Benchmark for fcc GdH3

### Bulk modulus
| source | value | notes |
|---|---|---|
| r²SCAN | 96 GPa | calculated |
| lab | 78 GPa | fcc metal sublattice, high-pressure phase, extrapolated to zero pressure, pressure derivative fixed at 4, equation of state fit |